DFT results

We ran r2SCAN+rVV10 on Hf(OEt)4 adsorbed on bare Mo(110) (associative (non-dissociative) adsorption at 0.65 nm⁻²) (remark: this method missed its lab check; counts from the monomer, though the vapour can be largely dimers) and found that its E_slab+ads − E_slab − E_ads,free is -3.67 eV.